formula, case, functional, remark, "Eb (>0 bound) vs. interstitial H at 4.3 Å in a-Si3N4, EF = E_CBM(Si) [eV]"
H-decorated N vacancy close to the interface of Si3N4 on Si(001), at a depth of 2.1 Å in amorphous Si3N4 from interface 1, HSE06, one site in one model; includes a wider rearrangement of the stack; the defect moves or rebonds away from this site; not checked against measurements, 3.31